First-principles data

r2SCAN meta-GGA predicts that Ca1 Zn1 [Cmcm] (+1.2% shear strain between [100] and [010]) (remark: doubtful) has an average electron speed at the Fermi level of 4.942 10⁵ m/s.